Calculated properties

At the WC level, the (10-10) surface of SrAu2In [P63/mmc] (8.3 Å film) shows an E<sub>vac</sub> − E<sub>F</sub> of 3.04 eV.
At the MGGAC level, the (001) facet of VNbB [No. 139] (thickness t = 13.0 Å) shows an E<sub>vac</sub> − E<sub>F</sub> of 3.67 eV.
At the rev-vdW-DF2 level, a slab cut parallel to the (11-20) plane of AlAuTi (roughly 11 angstroms thick) shows an E<sub>vac</sub> − E<sub>F</sub> of 4.73 eV.
At the BLYP level, the (010) facet of TaZrC<sub>2</sub> [No. 59] (thickness t = 6.8 Å) shows an E<sub>vac</sub> − E<sub>F</sub> of 3.10 eV.
At the PBEsol level, the (110) facet of Pt<sub>5</sub>Cr [No. 123] (thickness t = 5.7 Å) (remark: doubtful) shows an E<sub>vac</sub> − E<sub>F</sub> of 5.49 eV.
According to PBEsol, the (110) surface of MgV2Rh3 [P4/mmm] (8.0 Å film) has an E<sub>vac</sub> − E<sub>F</sub> of 4.55 eV.
According to PBEsol, the (11-20) facet of CuAg<sub>2</sub>Co<sub>2</sub> [No. 160] (thickness t = 5.3 Å) has an E<sub>vac</sub> − E<sub>F</sub> of 4.40 eV.
At the r²SCAN+rVV10 level, the (110) surface of NiFe2Se4 [C2/m] (9.9 Å film) (remark: doubtful) shows an E<sub>vac</sub> − E<sub>F</sub> of 5.47 eV.